MgAl₂O₄ (Fd-3m), spinel structure, in tension along [110], other stresses relaxed
functional: r²SCAN
volume change (at 15% tensile strain): 2.9 %

Pt (Fm-3m), in tension along [111], other stresses relaxed
functional: r²SCAN
remark: a lower, probably false magnetic state was set aside; past the first instability in r2SCAN
volume change (at 5% tensile strain): 1.4 %
volume change (at 7.5% tensile strain): 2.6 %
volume change (at 10% tensile strain): 3.9 %
volume change (at 12.5% tensile strain): 5.3 %
volume change (at 15% tensile strain): 6.9 %
volume change (at 17.5% tensile strain): 8.5 %

RuSi (Pm-3m), in uniaxial strain normal to (100), lateral lattice held
functional: r²SCAN
remark: run without spin, though a magnetic state lies lower at the highest stress; past the first instability in r2SCAN
volume change (at 12% tensile strain): 12.0 %
volume change (at 15% tensile strain): 15.0 %
volume change (at 18% tensile strain): 18.0 %
volume change (at 21% tensile strain): 21.0 %
volume change (at 24% tensile strain): 24.0 %
volume change (at 27% tensile strain): 27.0 %

GaAs (F-43m), ordered alloy formed by replacing 1 out of every 8 As atoms with P, neutral Ga8As7P cell of symmetry F-43m, in shear on (111) along [11-2], other stresses relaxed
functional: r²SCAN
volume change (at 1.4% shear strain): 0.0 %
volume change (at 3.5% shear strain): 0.0 %
volume change (at 7% shear strain): -0.1 %
volume change (at 10.5% shear strain): -0.1 %
volume change (at 14% shear strain): -0.3 %
volume change (at 17.5% shear strain): -0.5 %